parallel bilayer of boron phosphide on WS2 in AbA Ca stacking, bottom-up stacking notation, uppercase anions, strained into a commensurate 1×1 cell
functional: DFT-LDA
remark: not checked against measurements
valence band maximum with respect to the top-surface vacuum level: -5.286 eV
vacuum-aligned CBM (top-side vacuum reference): -4.478 eV

AbbA CaB-stacked parallel CdBr2-on-InSe heterobilayer, bottom-up stacking notation, uppercase anions, strained into a commensurate 1×1 cell
functional: DFT-LDA
remark: not checked against measurements
valence band maximum with respect to the top-surface vacuum level: -6.051 eV
vacuum-aligned CBM (top-side vacuum reference): -4.464 eV

a 4-layer stack of WS2 in AbA BcB CbC BaB stacking, sites lettered from the bottom, anions in capitals
functional: DFT-LDA
remark: not checked against measurements
valence band maximum with respect to the top-surface vacuum level: -5.385 eV
vacuum-aligned CBM (top-side vacuum reference): -4.391 eV

PtSe2 (top)/HfSe2 (bottom) bilayer with antiparallel alignment and AbC BaC stacking, bottom-up stacking notation, uppercase anions, strained into a commensurate 1×1 cell
functional: rev-vdW-DF2 with spin-orbit coupling
remark: not checked against measurements
vacuum-aligned VBM at Γ (upper-side vacuum): -5.618 eV
layer 1 character of the valence-band maximum (bottom layer = 1): 78 %
layer 2 character of the valence-band maximum (bottom layer = 1): 22 %
CBM at M vs. vacuum (top surface): -5.378 eV
layer-projected weight of the conduction band minimum (CBM) on layer 1 from the bottom: 99 %
layer-projected weight of the conduction band minimum (CBM) on layer 2 from the bottom: 1 %